DFT results

Q: What does DFT-r2SCAN give for antimony substituting for phosphorus ($\mathrm{Sb_{P}}$) in OP$_{2}$S$_{3}$Sc$_{6}$ [P$\bar{1}$, no. 2] (1 in 6)?
A: The substitution energy is 2.49 eV.

Task: estimate the GAM result for Bi substituting for Mg in MgCN2 [R-3m] (1 in 8).
Answer: substitution energy 5.32 eV

Q: What does MACE-MPA-0 (machine-learned potential) give for Ir substituting for Co (11-fold site) in CaCo6As4 [P-6m2] (1 in 18)?
A: The substitution energy is 0.07 eV.

Task: estimate the DFT-HSE06 result for phosphorus substituting for tellurium ($\mathrm{P_{Te}}$) in IrLa$_{6}$Te$_{2}$ [P31m, no. 157] (1 in 6).
Answer: substitution energy 0.67 eV

Q: What does SG4 give for zinc substituting for magnesium ($\mathrm{Zn_{Mg}}$) in MgPb$_{2}$S$_{4}$Sn [P$\bar{1}$, no. 2] (1 in 4)?
A: The substitution energy is 1.85 eV.

Task: estimate the DFT-PBEsol result for iron substituting for chromium ($\mathrm{Fe_{Cr}}$) in CrTi [P6$_{3}$/mmc, no. 194] (1 in 18).
Answer: substitution energy -0.91 eV

Q: What does DFT-r2SCAN give for Sn substituting for In (6-fold site) in CsIn3 [F222] (1 in 18)?
A: The substitution energy is 0.44 eV.

Q: What does r²SCAN+D3(BJ)-ATM give for zirconium substituting for niobium ($\mathrm{Zr_{Nb}}$) in orthorhombic perovskite potassium metaniobate (1 in 8)?
A: The substitution energy is 0.50 eV.

Task: estimate the DFT-r2SCAN result for phosphorus substituting for sulfur ($\mathrm{P_{S}}$) (site 6 of 6) in S$_{6}$Se$_{4}$Sn$_{4}$Ta [P3m1, no. 156] (1 in 18) (remark: doubtful: it includes the strain energy of another functional's geometry).
Answer: substitution energy 2.17 eV

Q: What does BEEF-vdW give for bismuth substituting for manganese ($\mathrm{Bi_{Mn}}$) in C$_{2}$CaMnO$_{6}$ [R$\bar{3}$, no. 148] (1 in 4) (remark: doubtful: it includes the strain energy of another functional's geometry)?
A: The substitution energy is 3.46 eV.

Task: estimate the DFT-PBEsol result for silicon substituting for aluminum ($\mathrm{Si_{Al}}$) in AlTi$_{3}$Zn [C2/c, no. 15] (1 in 6).
Answer: substitution energy -0.55 eV

Q: What does DFT-HSE06 give for gallium substituting for nickel ($\mathrm{Ga_{Ni}}$) (next to 4 Fe and 8 Ni) in Fe$_{4}$Ni$_{5}$Pt$_{4}$ [P$\bar{1}$, no. 2] (1 in 10) (remark: doubtful: it includes the strain energy of another functional's geometry)?
A: The substitution energy is 0.48 eV.

Task: estimate the r²SCAN+rVV10 result for chromium substituting for silver ($\mathrm{Cr_{Ag}}$) in silver thioaluminate [P3m1, no. 156] (1 in 9) (remark: doubtful: it includes the strain energy of another functional's geometry).
Answer: substitution energy 0.08 eV

Q: What does optB88-vdW give for chlorine substituting for sulfur ($\mathrm{Cl_{S}}$) (site 3 of 4) in PtSTe [Pm, no. 6] (1 in 16) (remark: doubtful: it includes the strain energy of another functional's geometry)?
A: The substitution energy is -0.10 eV.

Task: estimate the AM05 result for niobium substituting for vanadium ($\mathrm{Nb_{V}}$) in MgO$_{3}$V [Cmcm, no. 63] (1 in 8) (remark: doubtful: it includes the strain energy of another functional's geometry).
Answer: substitution energy 0.36 eV

Task: estimate the PET-OMAD-S (machine-learned potential) result for cadmium substituting for magnesium ($\mathrm{Cd_{Mg}}$) in BIr$_{4}$Mg$_{2}$Sc$_{2}$ [I4/mmm, no. 139] (1 in 8).
Answer: substitution energy 0.79 eV

Task: estimate the DFT-r2SCAN result for sulfur substituting for oxygen ($\mathrm{S_{O}}$) in vanadium(IV) oxide(R) (1 in 16) (remark: doubtful).
Answer: substitution energy 3.47 eV

Q: What does DFT-HSE06 give for Se substituting for Ta in wolframite-type ScTaO4 [P2/c] (1 in 4)?
A: The substitution energy is 10.21 eV.

Task: estimate the PET-OMat-S (machine-learned potential) result for Br substituting for Se (site 2 of 2) in Cu2Al2Se3Te [C2] (1 in 12).
Answer: substitution energy 0.97 eV

Q: What does r²SCAN+rVV10 give for zinc substituting for manganese ($\mathrm{Zn_{Mn}}$) in ClHMnO [Cmc2$_{1}$, no. 36] (1 in 8) (remark: doubtful: it includes the strain energy of another functional's geometry)?
A: The substitution energy is 0.87 eV.

Task: estimate the DFT-HSE06 result for Ge substituting for Sb in TiCu2Sb [P4/mmm] (1 in 8).
Answer: substitution energy -0.22 eV

Q: What does DFT-PBEsol give for ruthenium substituting for zirconium ($\mathrm{Ru_{Zr}}$) in Al$_{4}$C$_{5}$Zr$_{2}$ [R$\bar{3}$m, no. 166] (1 in 8)?
A: The substitution energy is 4.00 eV.

Task: estimate the r²SCAN+rVV10 result for nitrogen substituting for oxygen ($\mathrm{N_{O}}$) (next to 2 Al and 2 Ga) in Al$_{2}$CuGa$_{3}$O$_{8}$ [Imm2, no. 44] (1 in 16).
Answer: substitution energy 2.68 eV

Task: estimate the DFT-r2SCAN result for Sn substituting for Fe in Ba2FeTaO6 [Fm-3m] (1 in 4) (remark: not the ground state; doubtful: the run may have ended in a false, metastable or unconverged electronic or spin state).
Answer: substitution energy -0.15 eV

Q: What does r²SCAN+D3(BJ)-ATM give for iodine substituting for tellurium ($\mathrm{I_{Te}}$) (site 1 of 3) in Mo$_{4}$Se$_{5}$Te$_{3}$ [P1, no. 1] (1 in 6)?
A: The substitution energy is 0.89 eV.

Q: What does DFT-r2SCAN give for aluminum substituting for indium ($\mathrm{Al_{In}}$) (site 1 of 2) in CdIn$_{2}$S$_{2}$Se$_{2}$ [C2, no. 5] (1 in 10)?
A: The substitution energy is -1.05 eV.

Q: What does DFT-PBEsol give for manganese substituting for scandium ($\mathrm{Mn_{Sc}}$) in CsCl-type RuSc (1 in 16)?
A: The substitution energy is 1.23 eV.

Task: estimate the DFT-r2SCAN result for oxygen substituting for phosphorus ($\mathrm{O_{P}}$) in Ba$_{2}$MgP$_{2}$ [Ibam, no. 72] (1 in 12).
Answer: substitution energy -1.06 eV

Q: What does r²SCAN+rVV10 give for nickel substituting for platinum ($\mathrm{Ni_{Pt}}$) in Pd$_{3}$PtSr$_{2}$ [R$\bar{3}$m, no. 166] (1 in 4)?
A: The substitution energy is 1.55 eV.

Q: What does DFT-HSE06 give for Pb substituting for Sn in Ba3Sn2O7 [I4/mmm] (1 in 4)?
A: The substitution energy is 2.94 eV.

Task: estimate the BEEF-vdW result for gallium substituting for aluminum ($\mathrm{Ga_{Al}}$) in AlOSc$_{3}$ [Pm$\bar{3}$m, no. 221] (1 in 8) (remark: doubtful: it includes the strain energy of another functional's geometry).
Answer: substitution energy -0.26 eV

Q: What does DFT-HSE06 give for beryllium substituting for tin ($\mathrm{Be_{Sn}}$) in A15 niobium-three-tin (1 in 8)?
A: The substitution energy is 1.76 eV.